Computed values

β-Ga2O3 (C2/m), point defect K_Ga, charge +1, spin 3/2, on the Ga site with 4 O at a mean 1.84 Å, about C1 symmetry, nucleus: O with 2 Ga at 1.87 to 1.94 Å and 1 K at 2.35 Å, 3.84 Å from the atom with the most spin
functional: DD-PBE0 on HSE06 geometries
remark: a lower, rearranged state exists
¹⁷O isotropic hyperfine coupling constant: -25.0 MHz
anisotropic ¹⁷O hyperfine coupling constant b (A∥ = a + 2b): -38.8 MHz
¹⁷O quadrupole coupling constant: -12.2 MHz
Voronoi atomic spin population ρ: 0.757 electrons